amorphous silicon-carbon (49 at.% Si and 51 at.% C, 2.469 g/cm3)
functional: r2SCAN with HSE06's shift
remark: a learned potential made the glass; this method failed a lab check: refractive index
refractive index at a wavelength of 633 nm: 2.784